LaCuTi2O6 (space group P4/mmm) by GGA-PBE => density 5.540 g/cm³, mean distance to the nearest neighbour 2.091 Å, lattice constant a 3.868 Å, lattice constant c 7.896 Å, mean distance from the Cu site to its 12 nearest neighbours 2.822 Å
β-Ti3Au (space group Pm-3n), +0.8% biaxial strain in the (001) plane by r²SCAN => density 8.498 g/cm³, mean distance to the nearest neighbour 2.620 Å, shortest distance from Ti to its first shell of neighbours 2.530 Å, longest distance from Ti to its first shell of neighbours 3.135 Å, strain normal to the (001) plane -0.540 %